Simulation summary

At the rigid-ion Morse (force field) level, Ba3 O7 Ti2 in Fmm2 (-2.25% uniaxial strain along [010]) (remark: doubtful) shows an E_strain of 3.172 meV/atom and a σ (uniaxial, tension positive) of -3.242 GPa.